formula, symmetry, functional, result
Ga3RhNi2Ti3, "P-62m, #189", r2SCAN meta-GGA, average net Bader charge per Ti atom 1.35 e; average net Bader charge per Ni atom -1.07 e; average net Bader charge per Rh atom -1.13 e; average net Bader charge per Ga atom -0.26 e
BaNi2Sb2, C2/m, r2SCAN meta-GGA, volume per atom 23 A^3/atom
YOF, "P21/c, #14", r2SCAN meta-GGA, elastic stiffness constant C11 201 GPa; elastic stiffness constant C12 85.7 GPa; elastic stiffness constant C13 90.0 GPa; elastic stiffness constant C22 226 GPa; elastic stiffness constant C23 74.9 GPa; elastic stiffness constant C33 237 GPa
Al4ScLa, "R-3m, #166", r2SCAN meta-GGA, ΔHf -0.5 eV/atom
TaV5S2, Immm, r2SCAN meta-GGA, average imaginary part of the interband relative permittivity (800–2500 nm) 44
triclinic Mg2B2O5, -, r2SCAN+SOC, valence-band spin splitting Δv 0.00 meV; k-linear spin-splitting coefficient of the valence band 0.00 eV Å; conduction-band spin splitting 0.00 meV; SOC-induced spin-splitting parameter α (conduction band) 0.00 eV Å
YMg3Ag, P21/m, r2SCAN meta-GGA, DOS(EF) 0.51 per eV per atom
Fe2Ni6Ir, C2/m, r2SCAN meta-GGA, m(Fe) 3.12 μB; m(Ir) 0.60 μB
CuPtRuTi, "Pmmm, #47", r2SCAN meta-GGA, average imaginary part of the interband relative permittivity (800–2500 nm) 34
LiAc3B2O8, P-3m1, r2SCAN meta-GGA, electron eff. mass (ab plane) 0.87 m_0; electron mass parallel to the c-axis 0.96 m_0
CaLa4Pt4, I4/m, r2SCAN meta-GGA, "ε″ (interband, 3 eV) 6.5; ε″ (interband, 5 eV) 5.9"
SnMgBaTe3, "P21/m, #11", HSE06 hybrid DFT, calculated smallest direct gap 2.14 eV; calculated Eg (with SOC) 1.96 eV; calculated minimum direct band gap with spin-orbit coupling 2.01 eV